Computed values

With PBEsol + Landauer transport, we obtain for Mn in fcc Cu (at the Σ3 (111)[1-10] coherent twin STGB) (substitutional (Cu replaced), solute loading 3.01 atoms per nm²) (remark: the same calculation in r2SCAN missed its lab check on pure metals' clean boundaries; the solute hardly binds there; the solute's site lies off the boundary plane; what a magnetic solute adds depends strongly on the functional; may not be converged) a spin-up specific resistance of 0.121 fΩ m² and a specific resistance of the spin-down channel of 0.669 fΩ m².